First-principles data

Calculations on InSSeY (R3m, #160) with r2SCAN yield an electron effective mass m* of 0.58 m₀.